{"compound": "the aqueous cleavage of the Mo-O bond of MoO2(OH)-OMoO2OH (a cluster model of MoO3) by acetic acid", "system": "3 further explicit waters, etchant at 1 mol/L, a path on which the metal first binds the new group", "method": "ωB97M-V/SMD//B3LYP-D4", "remark": "this method missed its lab check; includes the metal's uptake of water; the metal may hold too few waters; forms with a further bridge, which can be much lower, were left out", "Gibbs energy of the reactant complex relative to the separated reactants (25 °C) [kJ/mol]": 22.8, "Gibbs energy of the first intermediate relative to the separated reactants (with the bond whole and a new group other than water on the metal, 25 °C) [kJ/mol]": -10.4, "Gibbs energy of the second transition state relative to the separated reactants (Mo-O forms, 25 °C) [kJ/mol]": 36.3, "Gibbs energy of the second intermediate relative to the separated reactants (with the bond whole and a new group other than water on the metal, 25 °C) [kJ/mol]": 11.2, "Gibbs energy of the third transition state relative to the separated reactants (H transfer, 25 °C) [kJ/mol]": 17.8, "Gibbs energy of the third intermediate relative to the separated reactants (with the bond whole and a new group other than water on the metal, 25 °C) [kJ/mol]": 17.7}
{"compound": "gaseous SbH2(tBu)", "system": "name: (tert-butyl)dihydridoantimony", "method": "PBE0-D3(BJ)//ωB97X-D3(BJ)", "remark": "not checked against measurements", "vertical ionization energy [eV]": 8.55, "adiabatic ionization energy [eV]": 8.08}
{"compound": "α-cristobalite SiO2(101) with 4.9 single silanols per nm²", "system": "reaction O-HfCl3* + H2 → O-HfHCl2* + HCl (co-reactant's ligand exchange; following O-H* + HfCl4 → O-HfCl3* + HCl; the grafted Hf is bonded to one O and one OH of the surface), 1.63 nm² cell", "method": "rev-vdW-DF2//r2SCAN+rVV10", "remark": "r2SCAN+rVV10 missed its lab check on barriers", "activation barrier (from the adsorbed state) [eV]": 1.63, "transition-state energy (relative to the separated reactants) [eV]": 1.55, "reverse barrier (from the adsorbed products) [eV]": 0.06, "overall barrier (largest rise from any state to a later one, desorption included) [eV]": 1.97}
{"compound": "gaseous Ni(C12H28NP2STe)2 (C12H28NP2STe has SMILES CC(C)P(=S)(N=P([Te-])(C(C)C)C(C)C)C(C)C)", "system": "from the crystal with space group P-1, 1 formula unit per primitive cell", "method": "r2SCAN on an unrelaxed geometry taken from a crystal", "energy of the S = 1 state relative to the S = 0 state [kJ/mol]": 61}